1. the gas-phase dissociative electron attachment e⁻ + Cu(acac)(py) → Cu(acac)⁻ + pyridine, acac: acetylacetonato, py: pyridine: ωB97M-V//ωB97X-D3(BJ) (remark: not checked against measurements) thermodynamic threshold energy at 0 K 1.01 eV
2. bare Ag(111), ordered monolayer of the sulfonic acid C6H6O3S (R-SO3H → RSO3* + ½ H2, R = phenyl), 3.97 molecules per nm², 2 per cell: BEEF-vdW on rev-vdW-DF2 geometries (remark: this kind of calculation missed its lab check; such changes were mostly too negative) work function change upon coating -0.90 eV